C₁₄H₁₄B₂N₂O₁₂Pt in P1̄ by r2SCAN+rVV10 -> mean Bader basin volume (N) 13.1 Å³, mean Bader basin volume (H) 4.0 Å³, mean Bader basin volume (Pt) 19.7 Å³, mean Bader basin volume (B) 1.9 Å³, mean Bader basin volume (C) 8.8 Å³, mean Bader basin volume (O) 16.4 Å³